{"compound": "Ti₂Ni₂InBi", "space_group": "I-42d, No. 122", "method": "HSE", "highest zone-centre vibration of the computed cell [cm⁻¹]": 254.9}
{"compound": "Sc4PN3", "space_group": "Pm-3m", "method": "r²SCAN", "highest zone-centre vibration of the computed cell [cm⁻¹]": 540.2}
{"compound": "Sc₃ZnIn₂", "space_group": "P4/mmm, No. 123", "method": "PET-MAD-S 1.6 (machine-learned potential)", "highest zone-centre vibration of the computed cell [cm⁻¹]": 227.7}
{"compound": "Mg2CdHgSe4", "space_group": "I-4", "method": "BEEF-vdW", "highest zone-centre vibration of the computed cell [cm⁻¹]": 267.1, "energy of mixing from MgHgSe2 and MgCdSe2 in the I-42d structure [meV/atom]": 0.206}
{"compound": "ordered GaAs₀.₂₅P₀.₇₅", "space_group": "Amm2, No. 38", "method": "r²SCAN", "highest zone-centre vibration of the computed cell [cm⁻¹]": 390.8, "energy of mixing from GaAs and GaP in the P42/mnm structure [meV/atom]": 5.784}
{"compound": "K2CuAs", "space_group": "Cmcm", "method": "GGA-PBEsol", "highest zone-centre vibration of the computed cell [cm⁻¹]": 282.1}
{"compound": "RbCdYBr₅Cl", "space_group": "P1, No. 1", "method": "HSE", "highest zone-centre vibration of the computed cell [cm⁻¹]": 245.3, "energy of mixing from RbCdYBr6 and RbCdYCl6 in the P312 structure [meV/atom]": -0.292}
{"compound": "RbNa₅H₆", "space_group": "P-62m, No. 189", "method": "GGA-PBEsol", "highest zone-centre vibration of the computed cell [cm⁻¹]": 960.8}
{"compound": "Na₂AuCoO₄", "space_group": "Cm, No. 8", "system": "ε_biax = +1.5% in the (100) plane, all other strains zero", "method": "HSE", "highest zone-centre vibration of the computed cell [cm⁻¹]": 691.0, "largest spin moment on one atom [μB]": 1.744, "energy relative to the unstrained cell [meV/atom]": 1.964, "mean in-plane stress, positive in tension [GPa]": 1.413}
{"compound": "L10 PtMn", "system": "+0.75% equibiaxial strain in (110)", "method": "PET-OMat-S (machine-learned potential)", "highest zone-centre vibration of the computed cell [cm⁻¹]": 228.5}
{"compound": "ZnAl₂Se₂S₂", "space_group": "P2, No. 3", "method": "r²SCAN", "highest zone-centre vibration of the computed cell [cm⁻¹]": 453.6, "energy of mixing from ZnAl2Se4 and ZnAl2S4 in the P-42m structure [meV/atom]": 5.903}
{"compound": "Ti₈Mo₂NiPt", "space_group": "I4/mmm, No. 139", "method": "EAM (force field)", "highest zone-centre vibration of the computed cell [cm⁻¹]": 290.6}
{"compound": "Cu₄TaNb₃O₁₂", "space_group": "C2, No. 5", "method": "HSE", "highest zone-centre vibration of the computed cell [cm⁻¹]": 930.8, "energy of mixing from CuNbO3 and CuTaO3 in the C2/m structure [meV/atom]": -1.892}
{"compound": "chalcopyrite GaAs₀.₅Sb₀.₅", "method": "MACE-MPA-0 (machine-learned potential)", "highest zone-centre vibration of the computed cell [cm⁻¹]": 230.1}
{"compound": "CuSe₂O₅", "space_group": "C2/c, No. 15", "method": "r2SCAN+D3(BJ)", "remark": "not the ground state; doubtful: the cells may be in different spin or electronic states, so their differences needn't come from the stated change", "highest zone-centre vibration of the computed cell [cm⁻¹]": 868.0}
{"compound": "ordered MgCl₀.₅I₁.₅", "space_group": "Pm, No. 6", "method": "r2SCAN+D3(BJ)", "highest zone-centre vibration of the computed cell [cm⁻¹]": 284.1}
{"compound": "La2CoNiO6", "space_group": "R-3", "method": "GGA-PBEsol", "remark": "doubtful", "highest zone-centre vibration of the computed cell [cm⁻¹]": 564.0, "energy of mixing from LaNiO3 and LaCoO3 in the R-3c structure [meV/atom]": 1.778}
{"compound": "Ca₂BeN₂", "space_group": "I4/mmm, No. 139", "method": "HSE", "highest zone-centre vibration of the computed cell [cm⁻¹]": 1239}
{"compound": "SrLaPd₆Au₄", "space_group": "Immm, No. 71", "method": "HSE", "highest zone-centre vibration of the computed cell [cm⁻¹]": 225.4}
{"compound": "MgCd2SeTe2", "space_group": "P3m1", "method": "MACE-MPA-0 (machine-learned potential)", "highest zone-centre vibration of the computed cell [cm⁻¹]": 236.6}
{"compound": "CsBrF₂", "space_group": "C2/m, No. 12", "method": "GGA-PBEsol", "highest zone-centre vibration of the computed cell [cm⁻¹]": 453.5}
{"compound": "MgCdS2", "space_group": "I-42d", "method": "GGA-PBEsol", "highest zone-centre vibration of the computed cell [cm⁻¹]": 346.8}
{"compound": "Ta2Nb2Co", "space_group": "I4/mmm", "method": "PET-OMat-S (machine-learned potential)", "highest zone-centre vibration of the computed cell [cm⁻¹]": 240.1}
{"compound": "CdHg₃SSe₂Te", "space_group": "Cm, No. 8", "method": "r²SCAN", "highest zone-centre vibration of the computed cell [cm⁻¹]": 253.8, "energy of mixing from Cd4SSe2Te and Hg4SSe2Te in the I-42m structure [meV/atom]": 3.228}
{"compound": "KF2", "space_group": "I4/mmm", "method": "PET-MAD-S 1.6 (machine-learned potential)", "highest zone-centre vibration of the computed cell [cm⁻¹]": 458.4}
{"compound": "TiGeO4", "space_group": "I41/a", "method": "r²SCAN", "highest zone-centre vibration of the computed cell [cm⁻¹]": 810.7}
{"compound": "CaAgP", "space_group": "P63/mmc", "method": "PET-MAD-S 1.6 (machine-learned potential)", "highest zone-centre vibration of the computed cell [cm⁻¹]": 303.7}
{"compound": "Fr₂NaGaCl₆", "space_group": "Fm-3m, No. 225", "method": "r²SCAN", "highest zone-centre vibration of the computed cell [cm⁻¹]": 282.2}
{"compound": "NbMnAl2", "space_group": "Imm2", "method": "GGA-PBEsol", "highest zone-centre vibration of the computed cell [cm⁻¹]": 400.2}
{"compound": "AgGaSe₂", "space_group": "C2, No. 5", "method": "r²SCAN", "highest zone-centre vibration of the computed cell [cm⁻¹]": 266.4}
{"compound": "LaLuO3", "space_group": "P-6m2", "method": "r2SCAN+D3(BJ)", "highest zone-centre vibration of the computed cell [cm⁻¹]": 638.2}
{"compound": "Cd₂ZnSe₂Te", "space_group": "I-4m2, No. 119", "method": "HSE", "highest zone-centre vibration of the computed cell [cm⁻¹]": 191.4}